Computed values

| Formula | Symmetry | Theory | Density of states within about 0.4 eV of the Fermi energy [states/eV per atom] |
|---|---|---|---|
| Mo5RuPtAl | Pmm2 | WC | 0.625 |